First-principles data

| formula | symmetry | case | theory | remark | result |
|---|---|---|---|---|---|
| barium nickel trioxide | P6₃mc | Ta dopant on a Ba site (TaBa), substitution level 1/6 | r²SCAN | - | net spin magnetization integrated over the cell 3 μ_B; maximum spin magnetic moment on a single atom 0.869 μ_B |
| gittinsite (ZrCaSi₂O₇) | - | Sb dopant on a Si site (SbSi), substitution level 1/6 | GGA-PBEsol | - | net spin magnetization integrated over the cell 1 μ_B; maximum spin magnetic moment on a single atom 0.220 μ_B |
| Ba3Cr2S6 | R-3c | neutral Ba interstitial, 44-atom cell | r2SCAN+rVV10 | not the ground state | net spin magnetization integrated over the cell 26 μ_B; maximum spin magnetic moment on a single atom 3.470 μ_B |
| magnesium zinc selenide (Mg₃Zn₄Se₇) | R3m | As dopant on a Se site (AsSe) (site 7 of 7), substitution level 1/21 | GGA-PBEsol | - | net spin magnetization integrated over the cell 1 μ_B; maximum spin magnetic moment on a single atom 0.365 μ_B |
| rubidium magnesium iridium chloride (RbMgIrCl₆) | P312 | neutral H interstitial (Hᵢ), supercell of 27 atoms | r2SCAN+rVV10 | - | net spin magnetization integrated over the cell 1 μ_B |
| orthorhombic potassium metaniobate | - | Sn dopant on a Nb site (SnNb), substitution level 1/8 | GGA-PBEsol | doubtful | net spin magnetization integrated over the cell 0.339 μ_B; maximum spin magnetic moment on a single atom 0.024 μ_B |
| lithium magnesium iron oxide (LiMgFeO₃) | C2 | Sn dopant on a Fe site (SnFe), substitution level 1/8 | r2SCAN+rVV10 | - | net spin magnetization integrated over the cell 4.004 μ_B; maximum spin magnetic moment on a single atom 4.007 μ_B |
| intermetallic Ti₃Nb₃Co₇ | R3m | neutral vacant Co site (VCo) (site 3 of 3), supercell of 52 atoms | r²SCAN | doubtful: two programs disagree under PBEsol | net spin magnetization integrated over the cell 27.23 μ_B |
| CsNaHgS2 | Cmme | Li substituting for Hg, 1 in 6 | r²SCAN | - | net spin magnetization integrated over the cell 1 μ_B; maximum spin magnetic moment on a single atom 0.242 μ_B |
| AlGa₃P₃Sb | Pmm2 | neutral Al-on-Sb antisite defect (AlSb), supercell of 32 atoms | r²SCAN | doubtful: the moment doesn't fit the electron count, so bands are partly filled on this k-mesh | net spin magnetization integrated over the cell 0.667 μ_B; maximum spin magnetic moment on a single atom 0.080 μ_B |
| YGe2NbO8 | I-4m2 | Ga substituting for Ge (site 1 of 2), 1 in 8 | GGA-PBEsol | doubtful: the moment doesn't fit the electron count, so bands are partly filled on this k-mesh | net spin magnetization integrated over the cell 0.871 μ_B; maximum spin magnetic moment on a single atom 0.035 μ_B |
| dimagnesium silicate | Cmc2₁ | Ir dopant on a Mg site (IrMg) (4-fold site), substitution level 1/12 | rev-vdW-DF2 | - | net spin magnetization integrated over the cell 0.998 μ_B; maximum spin magnetic moment on a single atom 0.721 μ_B |
| Na₂HSI | P2₁/m | P dopant on a S site (PS), substitution level 1/8 | DFT-LDA | - | net spin magnetization integrated over the cell 1.006 μ_B |
| K2NiF4-type ZrBa₂O₄ | - | As dopant on an O site (AsO) (next to 2 Zr), substitution level 1/20 | HSE | - | net spin magnetization integrated over the cell 1 μ_B; maximum spin magnetic moment on a single atom 0.470 μ_B |
| cubic indium mononitride | - | Ni dopant on an In site (NiIn), Ni doping level: 6.25% | BEEF-vdW | - | net spin magnetization integrated over the cell 2.926 μ_B; maximum spin magnetic moment on a single atom 1.585 μ_B |
| Ba2LaTaO6 | R-3 | Sn substituting for La, 1 in 4 | r2SCAN+D3(BJ)-ATM | doubtful | net spin magnetization integrated over the cell 0.408 μ_B; maximum spin magnetic moment on a single atom 0.110 μ_B |
| tetragonal magnesium difluoride | - | O dopant on a F site (OF), -1% biaxial strain in the (001) plane, 1/16 doping | DFT-LDA | - | net spin magnetization integrated over the cell 1 μ_B; maximum spin magnetic moment on a single atom 0.850 μ_B |
| rubidium copper antimonide (Rb₅CuSb₂) | R3̄m | Eu dopant on a Rb site (EuRb) (next to 8 Rb and 6 Sb), substitution level 1/20 | PBEsol+SOC | doubtful | net spin magnetization integrated over the cell 7.712 μ_B; maximum spin magnetic moment on a single atom 6.711 μ_B; largest absolute orbital contribution to an atom's magnetic moment 0.132 μ_B |
| ordered InP₀.₇₅Sb₀.₂₅ | P1 | Sn dopant on an In site (SnIn) (site 1 of 8), substitution level 1/16 | r²SCAN | doubtful | net spin magnetization integrated over the cell 0.332 μ_B; maximum spin magnetic moment on a single atom 0.050 μ_B |
| lithium barium rhenium nitride (LiBa₂ReN₄) | P2₁/m | W dopant on a Re site (WRe), W doping level: 25% | r²SCAN | - | net spin magnetization integrated over the cell 1 μ_B; maximum spin magnetic moment on a single atom 0.485 μ_B |
| ordered Sr₀.₂₅Ca₀.₇₅O | Pm3̄m | Rb dopant on a Sr site (RbSr), substitution level 1/8 | GGA-PBEsol | - | net spin magnetization integrated over the cell 1 μ_B; maximum spin magnetic moment on a single atom 0.151 μ_B |
| monoclinic lanthanum orthotantalate | P2₁/c | K dopant on a La site (KLa), substitution level 1/4 | r²SCAN | - | net spin magnetization integrated over the cell 2 μ_B; maximum spin magnetic moment on a single atom 0.628 μ_B |
| wolframite-type scandium orthotantalate | - | Hf dopant on a Sc site (HfSc), substitution level 1/4 | r²SCAN | - | net spin magnetization integrated over the cell 0.956 μ_B; maximum spin magnetic moment on a single atom 0.108 μ_B |
| lithium strontium copper fluoride (LiSrCuF₆) | P312 | Br dopant on a F site (BrF), substitution level 1/18 | v2-sregTM | - | net spin magnetization integrated over the cell 6.005 μ_B; maximum spin magnetic moment on a single atom 1.152 μ_B |
| ordered HfS₁.₄Se₀.₆ | - | As dopant on a S site (AsS) (site 6 of 7) in a sheet, substitution level 1/14 | GGA-PBEsol | doubtful | net spin magnetization integrated over the cell 0.252 μ_B; maximum spin magnetic moment on a single atom 0.037 μ_B |
| molybdenum(III) iodide | Pmmn | Se dopant on an I site (SeI) (site 2 of 4), substitution level 1/24 | DFT-LDA | - | net spin magnetization integrated over the cell 1 μ_B |
| cubic dipotassium hexafluoromanganate | - | Sr dopant on a K site (SrK), substitution level 1/8 | r2SCAN+rVV10 | - | net spin magnetization integrated over the cell 13 μ_B; maximum spin magnetic moment on a single atom 2.810 μ_B |
| Mo₂WS₅Te | P3m1 | As dopant on a Te site (AsTe), substitution level 1/7 | r2SCAN+rVV10 | doubtful: the moment doesn't fit the electron count, so bands are partly filled on this k-mesh | net spin magnetization integrated over the cell 0.556 μ_B; maximum spin magnetic moment on a single atom 0.037 μ_B |
| cesium chromium selenide (CsCr₅Se₈) | C2/m | neutral native Cr interstitial (Crᵢ), supercell of 28 atoms | optPBE-vdW | doubtful: the moment doesn't fit the electron count, so bands are partly filled on this k-mesh | net spin magnetization integrated over the cell 35.82 μ_B; maximum spin magnetic moment on a single atom 3.595 μ_B |
| yttrium ruthenium oxide (Y₇RuO₁₂) | P1̄ | distant pair | r²SCAN | - | net spin magnetization integrated over the cell 2 μ_B; maximum spin magnetic moment on a single atom 0.745 μ_B |
| Nb3VTe8 | - | Sb substituting for Te (next to 2 Nb and 1 V) in a sheet, 12.5% Sb | HSE | not the ground state | net spin magnetization integrated over the cell 1.961 μ_B; maximum spin magnetic moment on a single atom 2.021 μ_B |
| roquesite (copper indium disulfide) | - | Zr dopant on a Cu site (ZrCu), substitution level 1/8 | GAM | doubtful: the moment doesn't fit the electron count, so bands are partly filled on this k-mesh | net spin magnetization integrated over the cell 1.972 μ_B; maximum spin magnetic moment on a single atom 1.033 μ_B |